Calculated properties

Li$_2$Ba$_2$HfS$_5$ [C2/m] by r2SCAN => modulus of rigidity (G) 28 GPa, modulus of elasticity 69 GPa